Simulation summary

## LaMg4Ca3 (space group P4/mmm), La_Mg (q = 0) center (next to 4 Ca and 4 La), 32-atom host supercell, chemical potentials taken from the elemental phases
r2SCAN-L results
remark: doubtful: it includes the strain energy of another functional's geometry
E_f: 0.45 eV

## CaMoO4 (space group I41/amd), neutral O vacancy, 48-atom cell, from the pure elements
r²SCAN results
E_f: 5.26 eV

## Pd2Ca3 (space group P4/mbm), Va_Ca (q = 0) center (4-fold site), Pd-rich environment, 30 atoms per supercell
PET-OMat-S (machine-learned potential) results
E_f: 0.26 eV

## Cd5ZnS2Se4 (space group Cm), neutral S interstitial, 36-atom cell, from the pure elements
PBEsol results
E_f: 1.04 eV

## GaMg3 (space group R-3m), Va_Ga (q = 0) center (site 2 of 2), Mg-rich environment, 32 atoms per supercell
r2SCAN+SOC results
remark: doubtful: it includes the strain energy of another functional's geometry
E_f: 1.10 eV

## Sn3Zn6Sr2 (space group P31m), Sr_Sn (q = 0) center, 33-atom host supercell, chemical potentials taken from the elemental phases
HSE06 results
remark: doubtful: it includes the strain energy of another functional's geometry
E_f: 1.67 eV

## Cd5ZnSe2Te4 (space group P3m1), neutral Se vacancy (site 1 of 2), 48-atom cell, from the pure elements
HSE06 results
E_f: 3.09 eV

## In2AlPAs2 (space group P1), neutral In vacancy (site 4 of 4), 24-atom cell, from the pure elements
HSE06 results
remark: doubtful: it includes the strain energy of another functional's geometry
E_f: 4.56 eV

## Hf6C5 (space group R-3m), Va_C (q = 0) center (5-fold site), C-rich environment, 33 atoms per supercell
r²SCAN results
E_f: 0.53 eV

## Ni3Pt2B2 (space group C2/m), Va_Ni (q = 0) center (4-fold site), 35-atom host supercell, chemical potentials taken from the elemental phases
PBEsol results
E_f: 1.00 eV

## Zn3S2Te (space group R3m), Va_Te (q = 0) center, 24-atom host supercell, chemical potentials taken from the elemental phases
BLYP+D3(BJ) results
E_f: 2.09 eV

## Zn5Hg3Te8 (space group Cm), Va_Hg (q = 0) center (site 2 of 2), 32-atom host supercell, chemical potentials taken from the elemental phases
PBEsol results
E_f: 1.44 eV

## Heusler HfNi2Al (space group Fm-3m), neutral Al-on-Ni antisite, 32-atom cell, from the pure elements
LDA results
E_f: 0.97 eV

## Pt12WMg3 (space group P4/mmm), Va_Pt (q = 0) center (site 5 of 5), 32-atom host supercell, chemical potentials taken from the elemental phases
SevenNet-0 (machine-learned potential) results
E_f: 1.36 eV

## Ta3W2Fe (space group P4/mmm), neutral Fe-on-Ta antisite (8-fold site), 24-atom cell, from the pure elements
MS-B86bl results
remark: doubtful: it includes the strain energy of another functional's geometry
E_f: 1.39 eV

## Ga2Ir2La (space group I4/mmm), Va_Ga (q = 0) center, 25-atom host supercell, chemical potentials taken from the elemental phases
PBEsol results
E_f: 2.89 eV

## Au7Ca (space group Fm-3m), Au_i (q = 0) center, Ca-rich environment, 32 atoms per supercell
PBEsol results
remark: doubtful
E_f: 2.19 eV

## Hg3Cd3S5Se (space group P1), S_i (q = 0) center, 36-atom host supercell, chemical potentials taken from the elemental phases
PET-MAD-S 1.6+D3(BJ) (machine-learned potential) results
E_f: 1.17 eV

## Ni2B (space group Fm-3m), neutral Ni-on-B antisite, 24-atom cell, B-rich
SCAN results
remark: doubtful: it includes the strain energy of another functional's geometry
E_f: 3.57 eV

## Pt3PdGe2 (space group Pmc21), Va_Pt (q = 0) center (site 3 of 3), 24-atom host supercell, chemical potentials taken from the elemental phases
PBEsol results
E_f: 0.49 eV

## InAl7PAs7 (space group Cm), neutral Al vacancy (site 1 of 5), 32-atom cell, from the pure elements
HSE06 results
remark: doubtful: it includes the strain energy of another functional's geometry
E_f: 4.74 eV

## SnHfZn4O8 (space group P2/m), O_i (q = 0) center, 28-atom host supercell, chemical potentials taken from the elemental phases
r2SCAN+rVV10 results
E_f: 1.25 eV

## Zr3MoRh2 (space group P4/mmm), neutral Rh vacancy, 24-atom cell, from the pure elements
PET-OMat-S (machine-learned potential) results
E_f: 2.41 eV

## Sn3MoS4Te4 (space group Cm), Mo_Te (q = 0) center (3-fold site), 24-atom host supercell, chemical potentials taken from the elemental phases
AM05 results
remark: doubtful: it includes the strain energy of another functional's geometry
E_f: 1.81 eV